borophosphosilicate glass with three B and two P to 14 Si (modelled as Si28B6P4O75), reaction Si-O + H2O → Si-OH + H-O of one molecule with one Si-O bond, at one 1.64 Å bond picked as typical, with the attacked Si bonded to 4 O, and the leaving O to 2 Si at an angle of 128° to the bond; rev-vdW-DF2 on r²SCAN+rVV10 geometries (remark: not checked against measurements; the glass is a bond-switching model); energy of the unreacted molecule adjacent to the bond vs. the isolated molecule and guest-free glass -0.46 eV
amorphous SiBCN with 8 at.% H (Si28B24N54C8H10 model), reaction B-N + NH3 → B-NH2 + H-N of one molecule with one B-N bond, single reaction site chosen for low E_product, 1.51 Å bond, first shell of attacked B: 3 N, of leaving N: 1 B and 2 Si, θ at N = 96° and 105° relative to the bond; r²SCAN on r²SCAN+rVV10 geometries (remark: not checked against measurements; the glass is a bond-switching model; this glass's gap and easiest reactions may be those of defects); energy of the unreacted molecule adjacent to the bond vs. the isolated molecule and guest-free glass -0.39 eV